First-principles data

cubic GaN (110) surface (space group F4̄3m), 19.1 Å slab, relaxed in the 1×1 cell, cut between atomic planes 1.59 Å apart, with Ga and N outermost on both sides, for the Ga atom 1.56 Å below the outermost atom by r2SCAN meta-GGA → out-of-plane displacement Δz from the bulk site (positive outward) 0.05 angstrom, lateral atomic relaxation from the bulk-truncated position 0.01 angstrom, partial charge from Bader analysis 1.60 e, shortest Ga-N interatomic distance 1.938 angstrom
trigonal Al₃Pd₂ (101̄0) surface (space group P3̄m1), D513 structure, 18.2 Å slab, relaxed in the 1×1 cell, cut between atomic planes 1.22 Å apart, with Al outermost on one side and Pd and Al on the other, on the side cut with Pd and Al outermost, for the Al atom 0.13 Å below the outermost atom by r2SCAN meta-GGA → out-of-plane displacement Δz from the bulk site (positive outward) -0.30 angstrom, lateral atomic relaxation from the bulk-truncated position 0.01 angstrom, partial charge from Bader analysis 1.50 e, shortest Al-Pd interatomic distance 2.508 angstrom
cubic BN (100) surface (space group F4̄3m), 18.0 Å slab, relaxed in the 1×1 cell, cut between atomic planes 0.90 Å apart, with B outermost on one side and N on the other, on the side cut with N outermost, for the N atom 1.72 Å below the outermost atom by r2SCAN meta-GGA (remark: may depend on the slab's thickness) → out-of-plane displacement Δz from the bulk site (positive outward) -0.02 angstrom, lateral atomic relaxation from the bulk-truncated position 0.01 angstrom, partial charge from Bader analysis -2.13 e, shortest N-B interatomic distance 1.549 angstrom, atomic magnetic moment 0.04 μB
hexagonal Co (101̄1) surface (space group P6₃/mmc), 16.9 Å slab, relaxed in the 1×1 cell, cut between atomic planes 1.56 Å apart, for the outermost Co atom by DFT (PBEsol) → out-of-plane displacement Δz from the bulk site (positive outward) -0.04 angstrom, lateral atomic relaxation from the bulk-truncated position 0.00 angstrom, partial charge from Bader analysis -0.01 e, shortest Co-Co interatomic distance 2.38 angstrom, atomic magnetic moment 1.81 μB